Computed values

Q: What does BEEF-vdW on rev-vdW-DF2 geometries give for an ordered monolayer of the carboxylic acid C19H38O2 (R-COOH → RCOO* + H*, R = octadecyl, H* on a surface anion) on pristine (11̄02) face of the α polymorph of Al₂O₃ (2.74 molecules per nm², 2 per cell) (remark: this kind of calculation missed its lab check; such changes were mostly too negative)?
A: The coating-induced work function change Δφ from the vacuum level shift under flat-band conditions is -1.01 eV.

Q: What does LAK on r2SCAN geometries give for a Zn atom (bonded to 4 O; 2.68 Å from the defect) at interstitial H (charge +1; as a hydroxyl; nearest metals Zn at 2.2 Å, Zn at 2.4 Å, Zn at 2.6 Å, Zn at 2.7 Å and In at 2.8 Å) in amorphous In-Zn oxide (In:Zn = 1:5) (remark: such values missed their lab check; a learned potential made the glass; the sign means little, as η is near 1)?
A: The zinc-67 quadrupolar coupling C_Q is 13.1 MHz.

Q: What does HSE06 ΔSCF on r2SCAN geometries give for an O atom (neighbours Ga at 2.04 Å (which has 5 O), In at 2.14 Å (5 O), In at 2.26 Å (6 O), In at 2.26 Å (5 O); 2.24 Å from the defect) at an O vacancy (charge +2; the missing O was bonded to 3 In and 1 Ga; nearest metals In at 2.3 Å, In at 2.3 Å, Ga at 2.5 Å, In at 2.9 Å and Ga at 3.6 Å) in non-crystalline In-Ga oxide of metal composition In:Ga = 1:2 (remark: not checked against measurements; a learned potential made the glass; includes a lasting rearrangement of the glass; without the cell's charged background, about 0.2 eV higher per unit of positive charge)?
A: The ΔEB(O 1s) with respect to the pristine-film O average is 0.60 eV.

Q: What does r2SCAN give for phosphorus at the coincidence-lattice interface of copper (111) with the titanium-terminated (111) face of TiN (one solute atom per 0.66 nm², matched at 4:3 surface cells, rotated by 30°, TiN strained by -2.4% and -2.4%) (remark: not checked against measurements; an idealized interface, with no sites tried inside the TiN)?
A: The segregation energy at the most stable site, relative to a substitutional site in bulk Cu (negative = favorable segregation) is -0.92 eV.

Q: What does harmonic transition-state theory on optB88-vdW//rev-vdW-DF2 give for Ta(NH₂)I₅(ads) → Ta(NH)I₅(ads) + H(ads) on ε-TaN(101̄1) (N termination) (remark: the same calculation in rev-vdW-DF2 missed its lab check on barriers; only an estimate, as no saddle converged)?
A: The log10 kf(200 °C) in s⁻¹ is 9.9, the log10 kf(300 °C) in s⁻¹ is 10.3 and the log10 kf(400 °C) in s⁻¹ is 10.6.

Q: What does ωB97X-D3(BJ) give for the gas-phase protolysis TaClF4 + HCl → TaCl2F3 + HF?
A: The entropy change of the reaction at 298 K and 1 bar is -3.0 J/(mol K) and the change in zero-point energy on reaction is 4.1 kJ mol⁻¹.

Task: estimate the optB88-vdW//rev-vdW-DF2 result for Si₂H₆* → SiH₃SiH₂* + H* on Mo(110) precovered with 6.2 I/nm² (1.12 nm² cell) (remark: the same calculation in rev-vdW-DF2 missed its lab check on clean surfaces' barriers; it may split as it lands; the saddle is mainly another motion than the bond's breaking; a reactant or product has no intact minimum).
Answer: ETS − EIS, with the adsorbed reactant as initial state 0.16 eV

Task: estimate the LAK on r2SCAN geometries result for an O atom (bonded to 3 Ga at 1.86 to 2.13 Å) in Ga₂O₃ (amorphous) (defect-free, quenched sample 7) (remark: such values missed their lab check; a learned potential made the glass).
Answer: ¹⁷O NMR quadrupolar coupling parameter C_Q 4.70 MHz

Q: What does r2SCAN give for Ta_Al substitution at the Σ5 (310)[001] STGB in Cu3Au-type Al₃Sc (0.95 solute atoms per nm²)?
A: The minimum Ta-Al internuclear distance is 2.64 angstrom, the minimum Ta-Sc internuclear distance is 3.09 angstrom and the additional expansion perpendicular to the boundary plane vs. the clean boundary is 0.02 angstrom.

Task: estimate the r2SCAN result for vacancy-assisted Ti migration in Ni₃Si in Pm3̄m (on Ni's site, paired with a vacancy of Ni) (remark: not checked against measurements).
Answer: Eb(solute–vacancy), with Eb > 0 for attraction 0.19 eV

Q: What does r2SCAN with half a core hole give for an O atom (neighbours Ga at 1.88 Å (which has 5 O), Zn at 1.91 Å (4 O), Zn at 1.98 Å (5 O), Zn at 2.34 Å (5 O)) in non-crystalline Ga-Zn oxide of metal composition Ga:Zn = 1:1 (defect-free, quenched sample 4, 1 eV broadening, energy scale calibrated to ZnO's measured peak) (remark: such values missed their lab check; a learned potential made the glass)?
A: The O K-edge XANES onset energy at σ = 0.25 Mb is 532.23 eV, the centre of gravity of the oxygen K-edge X-ray absorption spectrum over 528–548 eV is 539.08 eV, the location of the 1st of 3 maxima in the O K-edge absorption cross-section is 534.7 eV, the energy of the 2nd of 3 peaks in the O K-edge XANES is 537.8 eV and the oxygen K-edge NEXAFS peak position (3rd peak out of 3) is 541.0 eV.

Task: estimate the r2SCAN+rVV10 result for bilayer WSSe in AbA/AbA stacking with the Se planes facing (bottom layer S-W-Se, top layer Se-W-S, read upward) (at +4% biaxial strain, sites lettered from the bottom, anions in capitals) (remark: not checked against measurements).
Answer: total energy relative to the AbA BcB configuration 71.92 meV per unit cell and interlayer separation measured between the facing planes of atoms 3.906 angstrom

Q: What does HSE06 on r2SCAN geometries give for an O atom (neighbours Ga at 1.80 Å (which has 3 O), Ga at 1.91 Å (4 O), Zn at 1.96 Å (4 O); 4.36 Å from the defect) at an O vacancy holding one H (charge 0; as H on metal; the missing O was bonded to 2 In and 2 Zn; nearest metals In at 2.0 Å, Zn at 2.2 Å, Zn at 2.2 Å, In at 2.2 Å and Ga at 2.7 Å) in InGaZnO₄ in a low-density amorphous state at 5.24 g/cm³ (remark: a learned potential made the glass; it may ionize in a larger cell; this form is never the stable one in HSE06)?
A: The s-orbital spin population in the atom's PAW sphere is 0.006 electrons and the spin-up minus spin-down p occupancy of the atom's PAW sphere is 0.069 electrons.

Q: What does HSE06 ΔSCF on r2SCAN+rVV10 geometries give for an S atom (in C4H9S; bonded to C, and to Zr of the surface; accepting an H bond from O) of reacted BuSH (split into C4H9S (on Zr) and H (on O)) on clean monoclinic ZrO₂(1̄11) surface (coverage 0.75 per nm²) (remark: its lab check passed, but had no case like this; other products may be lower)?
A: The BE(S 2p3/2) relative to E_vac of the surface prior to adsorption (single-line experimental calibration) is 166.40 eV.

Task: estimate the r2SCAN+rVV10 result for a parallel-plate capacitor of wurtzite-type Al₀.₆₇Sc₀.₃₃N(0001) with both Mo(110) plates grounded (8 cation planes thick, ordered alloy with zigzag chains of the rarer cation, bcc Mo strained to fit the film, abrupt single-domain model, polarized from bottom to top, with one N vacancy in the outermost layer at the top interface, one per 83 Å², neutral cell, planes counted from the interface that the polarization points away from) (remark: not checked against measurements).
Answer: cation–anion polar displacement along the film normal in cation plane 1 0.53 angstrom, cation–anion polar displacement along the film normal in cation plane 2 0.50 angstrom, cation–anion polar displacement along the film normal in cation plane 3 0.51 angstrom, cation–anion polar displacement along the film normal in cation plane 4 0.51 angstrom, cation–anion polar displacement along the film normal in cation plane 5 0.51 angstrom and cation–anion polar displacement along the film normal in cation plane 6 0.51 angstrom

Task: estimate the PBE0-D3(BJ)//ωB97X-D3(BJ) (ωB97X-V for some structures) result for an intermediate of the gas-phase ligand exchange Co(CH2CHCH2)(CO)3 + AlH(CH3)2 → CoH(CO)3 + Al(CH2CHCH2)(CH3)2 (singlet, with both the old and the new bonds, off the path) (remark: not checked against measurements).
Answer: H − H(separated reactants) at 298 K -58.4 kJ mol⁻¹

Q: What does PBEsol on HSE06 geometries give for a Ca–Al defect pair (Ca_Ga–Al_Ga) in hexagonal GaN (charge 0, spin 1/2, about C1 symmetry, nucleus: Ga with 4 N at 1.92 to 1.98 Å, 1.98 Å from the atom with the most spin) (remark: the isotropic part lacks core polarization)?
A: The gallium-69 contact hyperfine constant is -53.1 MHz and the axial hyperfine coupling constant b of ⁶⁹Ga (with A∥ = a + 2b) is -1.96 MHz.

Task: estimate the r2SCAN+rVV10 result for polar orthorhombic (Pca21) Hf0.75Zr0.25O2 with Mg on 6.25% of the cation sites and compensating vacancies on 3.12% of the O sites (stress-free, one quasi-random Hf23Zr7Mg2O62 cell, uniform polarization reversal through the tetragonal structure).
Answer: average volume per cation in the transition-state structure 33.09 Å³ and calculated electronic band gap (at the transition state) 4.52 eV

Q: What does HSE06-D3(BJ)//r2SCAN+rVV10 with a CCSD(T) cluster correction give for the etch step (*O)3Si(CH3) + HF(g) + H2O(g) → (*O)2SiF(CH3) + *OH + H2O(g) (HF breaking the Si-O back bond, with H2O as the proton's relay) on α-cristobalite SiO₂(101) surface with 4.9 Si-CH₃ groups per nm² (1.63 nm² cell) (remark: not checked against measurements)?
A: The co-adsorption energy of the two reactant molecules (negative if bound) is -0.78 eV, the E(separated products) − E(separated reactants) is 0.65 eV and the reaction energy ΔEr (free reactants to adsorbed products, desorption excluded) is 0.51 eV.

Q: What does r2SCAN give for Re segregated to the coincidence interface between Mo(110) and Ti(0001) (one solute atom per 1.05 nm², matched at 15:14 surface cells, rotated by 0.4°, Ti strained by 1.4% and -0.6%) (remark: this method missed its lab check; an idealized interface, with no sites tried inside the Ti; the partner has distorted; a lower, rearranged form isn't counted; may depend strongly on the coverage; the host has moments that may be an artifact)?
A: The free-surface minus interface segregation energy per solute atom (Rice-Wang, negative = embrittling), with the solute on the Mo fracture surface is 1.51 eV and the change in work of separation per area for cleavage that leaves the solute on molybdenum is 0.23 J/m2.

Q: What does r2SCAN give for one impact of a neutral 35 eV Ar atom on structurally reorganized variant of NH₂- and NH-bearing amorphous Si₃N₄ (incident along the normal, on a line that passes 1.12 Å from N 4.2 Å below the top and 0.41 Å from Si 5.2 Å below the top, slab at 0 K, at the moment of the greatest force on the projectile) (remark: not checked against measurements; one trajectory, not a mean; a learned potential made the glass)?
A: The potential energy change ΔE_pot from the resting slab and far-off projectile is 14.50 eV.

Task: estimate the r2SCAN result for a Si dangling bond (backed by three N) with the Si replaced by As, near the interface of Si₃N₄ on the polar faces of GaN (1.0 Å into the amorphous Si3N4 from interface 2, the N face, (000-1), of GaN against Si3N4) (remark: one site in one model; one charge is only metastable; the same calculation in HSE06 missed its lab check).
Answer: 0/-1 CTL relative to the GaN VBM 2.69 eV

Task: estimate the rev-vdW-DF2 with HSE06 band edges result for Re on Al's site in CuAu-ordered GaAlAs2 in P-4m2 (an ordered alloy, with the pure elements as reservoirs) (remark: not checked against measurements).
Answer: defect formation energy at mid-gap 3.66 eV and lowest-formation-energy charge state at midgap 0.00 e

Task: estimate the HSE06 ΔSCF result for an O atom (bonded to 3 Hf at 2.01 to 2.14 Å; 2.9 Å from the defect's centre; 2.4 Å into the amorphous HfO2 from the interface) at an O vacancy with added 2 H (charge 0; 0.6 Å into the amorphous HfO2 from the interface) in a stack of a-HfO₂ on a-SiO₂ (remark: atoms' shifts narrowly missed their lab check; one small model of the interface; includes a wider rearrangement of the stack).
Answer: EB − ⟨EB⟩ for O 1s (average taken inside the amorphous HfO₂ without the defect) -0.02 eV